{"compound": "perovskite-phase SrTiO3 with 2 lanthanum substituted for strontium and 1 strontium vacancy for every 4 formula units", "system": "lowest arrangement found, stress-free, space group Amm2, pseudocubic axes a ≤ b ≤ c", "method": "r²SCAN+rVV10", "remark": "this method missed its lab check; the cell is polar, so this may be a frozen ferroelectric's response; omits the quantum motion that keeps real SrTiO3 non-polar", "soft-mode frequency along a [cm-1]": 31, "soft-mode frequency along b [cm-1]": 75, "soft-mode frequency along c [cm-1]": 54, "soft-mode share of the ionic permittivity along a": 0.57, "soft-mode share of the ionic permittivity along b": 0.15, "soft-mode share of the ionic permittivity along c": 0.19}
{"compound": "coherent rutile TiO2/HfO2 multilayer with periodic (110) stacking", "system": "space group Pm, stress-free 1/3 cation-layer sequence, a ≤ b along the ideal rutile cell axes", "method": "PBEsol", "remark": "the same calculation in r2SCAN+rVV10 missed its lab check; the cell is polar, so this may be a frozen ferroelectric's response; undoped rutile TiO2 comes out much too soft", "soft-mode frequency along a [cm-1]": 193, "soft-mode frequency along b [cm-1]": 193, "soft-mode frequency along c [cm-1]": 246, "soft-mode share of the ionic permittivity along a": 0.25, "soft-mode share of the ionic permittivity along b": 0.25, "soft-mode share of the ionic permittivity along c": 0.18}
{"compound": "SrZrO3 in its perovskite form", "system": "space group Pnma, zero stress, pseudocubic axes with a ≤ b ≤ c", "method": "PBEsol", "remark": "the same calculation in r2SCAN+rVV10 missed its lab check", "soft-mode frequency along a [cm-1]": 112, "soft-mode frequency along b [cm-1]": 142, "soft-mode frequency along c [cm-1]": 142, "soft-mode share of the ionic permittivity along a": 0.32, "soft-mode share of the ionic permittivity along b": 0.14, "soft-mode share of the ionic permittivity along c": 0.14}
{"compound": "anatase TiO2 with 4 In for Ti and 4 Ta for Ti in 8 formula units", "system": "lowest arrangement found, stress-free, space group P2/c, the ideal anatase cell's axes a ≤ b", "method": "r²SCAN+rVV10", "remark": "this method missed its lab check", "soft-mode frequency along a [cm-1]": 217, "soft-mode frequency along b [cm-1]": 217, "soft-mode frequency along c [cm-1]": 280, "soft-mode share of the ionic permittivity along a": 0.12, "soft-mode share of the ionic permittivity along b": 0.12, "soft-mode share of the ionic permittivity along c": 0.14}
{"compound": "perovskite superlattice with SrTiO3 and LaAlO3 layered parallel to the (001) plane", "system": "period of 1 + 1 cation planes, relaxed to zero stress, P4bm symmetry, axes apc ≤ bpc", "method": "r²SCAN+rVV10", "remark": "this method missed its lab check; omits the quantum motion that keeps real SrTiO3 non-polar", "soft-mode frequency along a [cm-1]": 125, "soft-mode frequency along b [cm-1]": 125, "soft-mode frequency along c [cm-1]": 184, "soft-mode share of the ionic permittivity along a": 0.10, "soft-mode share of the ionic permittivity along b": 0.10, "soft-mode share of the ionic permittivity along c": 0.15}
{"compound": "rutile-type TiO2 with 2 substitutional Al on the Ti sublattice and 1 vacancy on the O sublattice per 8-formula-unit cell", "system": "epitaxial (100) film at a biaxial strain of +1%, most stable of the arrangements tested, P1 structure, in the ideal rutile frame", "method": "LDA", "remark": "the same calculation in r2SCAN+rVV10 missed its lab check; r2SCAN+rVV10 missed a lab check of how strain shifts anatase's soft mode; undoped rutile TiO2 comes out much too soft", "soft-mode frequency along a [cm-1]": 270, "soft-mode frequency along b [cm-1]": 270, "soft-mode frequency along c [cm-1]": 128, "soft-mode share of the ionic permittivity along a": 0.15, "soft-mode share of the ionic permittivity along b": 0.14, "soft-mode share of the ionic permittivity along c": 0.29}
{"compound": "rutile modification of TiO2", "system": "(111) film, in-plane lattice parameters shifted 50% of the way to those of MoO2, space group C2/c, axes a ≤ b as in the ideal rutile cell", "method": "PBEsol", "remark": "the same calculation in r2SCAN+rVV10 missed its lab check; r2SCAN+rVV10 missed a lab check of how strain shifts anatase's soft mode; undoped rutile TiO2 comes out much too soft", "soft-mode frequency along a [cm-1]": 104, "soft-mode frequency along b [cm-1]": 104, "soft-mode frequency along c [cm-1]": 53, "soft-mode share of the ionic permittivity along a": 0.23, "soft-mode share of the ionic permittivity along b": 0.23, "soft-mode share of the ionic permittivity along c": 0.10}
{"compound": "rutile-type TiO2 with 2 substitutional Al on the Ti sublattice and 1 vacancy on the O sublattice per 16-formula-unit cell", "system": "most stable structure found, monoclinic Cm, (001) film epitaxially constrained to RuO2, axes referred to ideal rutile with a ≤ b", "method": "PBEsol", "remark": "the same calculation in r2SCAN+rVV10 missed its lab check; the rutile cell can't hold a distortion that may lower it; functionals disagree on whether it's polar; the cell is polar, so this may be a frozen ferroelectric's response; r2SCAN+rVV10 missed a lab check of how strain shifts anatase's soft mode; undoped rutile TiO2 comes out much too soft", "soft-mode frequency along a [cm-1]": 82, "soft-mode frequency along b [cm-1]": 82, "soft-mode frequency along c [cm-1]": 20, "soft-mode share of the ionic permittivity along a": 0.32, "soft-mode share of the ionic permittivity along b": 0.32, "soft-mode share of the ionic permittivity along c": 0.93}